Au$_2$AgK$_2$ [Immm] was studied in PBEsol, where its average volume per atom equals 26.8 Å³/atom.

Within r2SCAN, static, by perturbation theory, Zn$_2$GeS$_4$ [I-42m] is found to have a static Kurtz–Perry effective NLO coefficient d$_{KP}$ of 15.12 pm/V and a maximum static SHG coefficient for parallel polarizations of 20.66 pm/V.

A (301) slab of PdCs$_2$I$_2$Cl$_4$ [I4/mmm] was studied in r2SCAN+rVV10, where its surface energy γ equals 0.25 J m-2.

Mg$_6$Rb$_2$O$_7$ [P4$_2$/mnm] was studied in HSE06, where its formation energy from the elements equals -2.16 eV per atom.